First-principles data

1. HfO2 in Pca21, F on O's site next to Sc on Hf's site, charge +1, spin 1/2, on the O site with 3 Hf at a mean 2.10 Å, about C1 symmetry, nucleus: O with 2 Hf at 2.14 to 2.24 Å and 1 Sc at 2.27 Å, with the most spin: r²SCAN on HSE06 geometries (remark: a lower, rearranged state exists; the electron may be partly the host's own; in a test radical the isotropic part was over 25% off the all-electron value) isotropic ¹⁷O HFCC -86.0 MHz, ¹⁷O dipolar hyperfine coupling T (A∥ = a_iso + 2T) -106 MHz